Computed values

zinc-blende GaAs in F-43m, Cu on Ga's site next to S on As's site, charge -1, C3v symmetry
functional: PBEsol at r2SCAN's lattice
bond length r(S–Cu) at the defect centre (64-site cell, one-point Brillouin-zone sampling): 2.296 Å